Simulation summary

## MnPd3Ga2 [P2/m]
r2SCAN meta-GGA results
formation energy: -0.6 eV/atom

## C6H28As4N2O20Zn4 [P-1]
r²SCAN+rVV10 results
energy above hull: 102 meV/atom
cohesive energy: 3.98 eV/atom
density: 3.00 g/cm³

## AgAl [Pmmn]
r2SCAN meta-GGA results
permittivity at 633 nm (ε1): -14
permittivity at 633 nm (ε2): 32

## Mg4Ru [I4/m]
r2SCAN meta-GGA results
interband ε2 (0.5 eV): 30
interband ε2 (0.75 eV): 43
interband ε2 (1 eV): 30
interband ε2 (1.25 eV): 22
interband ε2 (1.5 eV): 15
interband ε2 (2 eV): 15